First-principles data

(110)-oriented Al4Pd6Co4Sc5Sb surface (I-4, No. 82) by r2SCAN → surface energy γ 1.65 J m-2
(331)-oriented gadolinium hafnate surface (Fd-3m, No. 227) by r2SCAN → surface energy γ 1.33 J m-2
manganese iridium boride MnIrB (P-62m, No. 189), (11-21) face by r2SCAN → surface energy γ 1.81 J m-2
(111)-oriented AgGe4As3 surface (P-43m, No. 215) by r2SCAN → surface energy γ 0.44 J m-2
strontium manganese oxide SrMn3O4 (P-43m, No. 215), (211) face by r2SCAN → surface energy γ 0.84 J m-2
(01-18)-oriented TlRb2CsAt4 surface (R-3m, No. 166) by r2SCAN+rVV10 → surface energy γ 0.14 J m-2
(100)-oriented Sm16AsS15 surface (P4/mmm, No. 123) by r2SCAN → surface energy γ 0.71 J m-2
strontium cobalt phosphide SrCo5P3 (Cmcm, No. 63), (021) face by r2SCAN → surface energy γ 1.77 J m-2